With DFT (r2SCAN), we obtain for TiNi4In3 (space group I4/mmm) (on the lattice of TiRh4In3) a mean NN distance of 2.704 Å and an avg. NN distance at the Ni site (12 neighbors) of 2.860 Å.

With MACE-MPA-0 (machine-learned potential), we obtain for ordered Cs0.5Rb0.5LaO2 (space group P-6m2) a K0 of 62 GPa.

With r2SCAN-L, we obtain for TaNi6Si (space group P4/mmm) (remark: doubtful: it includes the strain energy of another functional's geometry) a formation enthalpy of -0.3 eV atom⁻¹.

Calculations on IrCo2RuSi4 (space group Pmmm) with LDA (VWN) yield a DOS near EF (about ±0.2 eV) of 0.456 states/eV per atom.